{"compound": "MnFe2Al", "space_group": "Immm", "system": "Cd substituting for Al, under +0.75% of biaxial strain in the (100) plane ({110} on the underlying cubic axes), 1 in 8", "method": "GGA-PBEsol", "substitution energy [eV]": 3.1}